| Crystal | Space group | System | Functional | Remark | Defect formation energy [eV] | expt. |
|---|---|---|---|---|---|---|
| CuZnO₂ | P3m1 | neutral missing Zn atom (VZn), 36-atom cell, from the pure elements | LDA | doubtful: it includes the strain energy of another functional's geometry | 5.07 | - |
| Ta₃GeSi₅ | C2 | neutral missing Ta atom (VTa) (10-fold site), 27-atom cell, from the pure elements | PBE | - | 3.00 | - |
| Pb₂TiSnO₆ | Amm2 | neutral antisite Sn on the Pb sublattice (SnPb), 30-atom cell, from the pure elements | r²SCAN | doubtful: it includes the strain energy of another functional's geometry | 0.38 | - |
| Pt₂CuAl₆ | P3̄m1 | neutral Cu self-interstitial (Cuᵢ), 36-atom cell, from the pure elements | AM05 | doubtful: it includes the strain energy of another functional's geometry | -0.50 | - |
| rhombohedral graphite (carbon) | - | neutral vacancy (VC), under -0.75% of biaxial strain in the (0001) plane, 32-atom cell, from the pure elements | MACE-MPA-0 (machine-learned potential) | doubtful: it includes the strain energy of another functional's geometry | 7.03 | C (graphite, P63/mmc): vacancy formation energy = 7 eV (for C) |
| SiGe | R3̄m | neutral antisite Ge on the Si sublattice (GeSi), 64-atom cell, Ge-rich | PBEsol | - | 0.03 | - |
| MoSiC₂ | P6₃mc | neutral C self-interstitial (Cᵢ), 32-atom cell, from the pure elements | PBEsol | doubtful: it includes the strain energy of another functional's geometry | 1.82 | - |
| In₃Al₃P₄As₂ | Cm | neutral missing P atom (VP) (site 3 of 4), 36-atom cell, from the pure elements | WC | doubtful: it includes the strain energy of another functional's geometry | 2.51 | - |
| TiNbCN | I4̄m2 | neutral missing N atom (VN) (next to 2 Nb and 4 Ti), 32-atom cell, from the pure elements | PBEsol | - | 2.44 | - |
| Pb₅Sb | R32 | neutral missing Pb atom (VPb) (next to 10 Pb and 2 Sb), 24-atom cell, Pb-rich | PBEsol | - | 0.45 | - |
| iron(III) niobate | Cmmm | neutral missing Nb atom (VNb), 36-atom cell, from the pure elements | PBE | doubtful | 8.90 | - |
| ScInN2 | R-3m | neutral N vacancy, 28-atom cell, from the pure elements | PBE+rVV10L | doubtful: it includes the strain energy of another functional's geometry | 2.81 | - |
| LaAs₃O₉ | C222₁ | neutral missing O atom (VO) (site 1 of 5), 26-atom cell, from the pure elements | SevenNet-l3i5+D3(BJ) (machine-learned potential) | - | 2.71 | - |
| beta-H₂NiO₂ | - | neutral missing Ni atom (VNi), under +0.75% of biaxial strain in the (0001) plane, 45-atom cell, from the pure elements | PBEsol | doubtful: it includes the strain energy of another functional's geometry | 0.56 | - |
| indium monotelluride | - | neutral missing In atom (VIn) in a sheet, 36-atom cell, Te-rich | AM05 | doubtful: it includes the strain energy of another functional's geometry | 1.44 | - |
| C14 zirconium dialuminide | P6₃/mmc | neutral C interstitial (Cᵢ), 36-atom cell, Al-rich | SCAN | doubtful: it includes the strain energy of another functional's geometry | 1.68 | - |
| TaNb3C4 | P-6m2 | neutral Nb vacancy (site 1 of 2), 32-atom cell, from the pure elements | MACE-MPA-0 (machine-learned potential) | - | 4.67 | - |
| B-tantalum pentoxide | C2/c | neutral missing O atom (VO) (site 3 of 3), 28-atom cell, Ta-rich | LDA | doubtful: it includes the strain energy of another functional's geometry | 2.57 | - |
| CuPt-ordered In₂PAs | - | neutral antisite As on the P sublattice (AsP), 28-atom cell, from the pure elements | PBE | doubtful: it includes the strain energy of another functional's geometry | 0.13 | - |
| Mn | Fm-3m | neutral Mn vacancy, 27-atom cell, from the pure elements | SevenNet-l3i5 (machine-learned potential) | - | 1.10 | - |
| In5Al2As7 | Cm | neutral As vacancy (site 1 of 7), 42-atom cell, from the pure elements | PBE | doubtful | 2.13 | - |
| Mg₂CdZn₃Te₆ | P3m1 | neutral missing Zn atom (VZn) (site 1 of 3), 36-atom cell, from the pure elements | MACE-MPA-0+D3(BJ) (machine-learned potential) | - | 2.17 | - |
| cuprite (cuprous oxide) | - | neutral missing Cu atom (VCu), 24-atom cell, O-rich | PBE | - | -0.20 | - |
| magnesium sulfide | P6₃mc | neutral missing Mg atom (VMg) (site 3 of 4), 64-atom cell, S-rich | r2SCAN+D3(BJ)-ATM | doubtful: it includes the strain energy of another functional's geometry | 3.06 | - |